Computed values

crystal  symmetry  case  theory  remark  result
W2C  P-31m  -  DFT-PBEsol  -  atomic volume 12 A^3/atom
Hf2Pt2AlBi  I-42d  -  vdW-DF  doubtful: it includes the strain energy of another functional's geometry  formation energy per atom -0.8 eV per atom
AgAl4  I4/m  lead dopant on an aluminum site (site 1 of 2), 1/32 substitution  rev-vdW-DF2  -  density of states within about 0.4 eV of the Fermi energy 0.381 states/eV per atom
Ti2Si  P-62m  (10-10) facet, film 5.9 angstroms in thickness  DFT (r2SCAN)  -  work function φ 4.1 eV
Rb2PtBr2I4  I4/mmm  neutral native bromine interstitial, relative to the pure elements, supercell of 36 atoms  WC  doubtful: it includes the strain energy of another functional's geometry  E_f -0.2 eV
Cu3Au-type PdCu3  -  -  optB86b-vdW  doubtful: it includes the strain energy of another functional's geometry  formation energy per atom -0.1 eV per atom
Mn2Ge  P6_3/mmc  (10-10) facet, film 10.7 angstroms in thickness  DFT-PBEsol  -  work function φ 4.3 eV
Ca2MgTeS2  Immm  -  TASK  -  calculated bandgap energy 2.9 eV
pyrite-type PdN2  Pa-3  -  r2SCAN+D3(BJ)  -  calculated E_gap (HOMO-LUMO) 0.084 eV
ordered ZnS0.5Se0.5  Pmc2_1  neutral missing zinc atom (site 1 of 4), relative to the pure elements, supercell of 32 atoms  DFT-PBEsol  doubtful  E_f 3.3 eV
SrCrNiP2  I-4m2  (100) facet, film 11.4 angstroms in thickness  DFT (LDA)  doubtful: it includes the strain energy of another functional's geometry  surface energy 1.8 J/m²
ScTeI  Pmmn  isolated sheet, 1-layer  r2SCAN+rVV10  -  electron affinity 4.3 eV